Computed values

Compound & System & Theory & Remark & Result \\
\hline
amorphous HfO$_{2}$ film surface with an areal OH density of 6.7/nm² & reaction O-H* + HfCpCl3 → O-Hf(C5H5)Cl2* + HCl (HfCpCl3 = trichloro(cyclopentadienyl)hafnium) at a full inhibitor layer of butanethiol (bound by BuSH + OH* → C4H9S* + H2O; 3.3 per nm²), less one molecule per cell,, 1.19 nm² supercell & rev-vdW-DF2//r2SCAN+rVV10 & not checked against measurements; one patch of a glass that a learned potential made & ΔE‡ relative to the separated reactants -0.49 eV; transition-state energy relative to the adsorbed state 0.80 eV; TS energy on the inhibited surface relative to that on the uninhibited surface, each at its best site 0.46 eV; adsorbed-product state energy with respect to the isolated reactants -0.75 eV; reaction energy to the fully separated products, referenced to the separated reactants -0.47 eV \\
bare TiN(100) & reaction Ru(EtCp)(NC4H4) → Ru(EtCp)* + NC4H4* (Ru(EtCp)(NC4H4) = (ethylcyclopentadienyl)(pyrrolyl)ruthenium) at a full inhibitor layer of acetylacetone (enol) (bound by Hacac → C5H7O2* + ½ H2; 3.4 per nm²), 1.78 nm² cell & r2SCAN+rVV10 & not checked against measurements; a surface atom is drawn up, over an unknown barrier; from a constrained structure, not a true saddle & ΔE‡ relative to the separated reactants 5.98 eV; TS energy on the inhibited surface relative to that on the uninhibited surface, each at its best site 6.52 eV \\